r²SCAN predicts that CaTlSbCl6 in P312 has an atomic volume of 32.7 Å³ per atom.
LDA predicts that ordered In0.5Al0.25Ga0.25S0.25Se0.75 in Cm has an atomic volume of 25.1 Å³ per atom.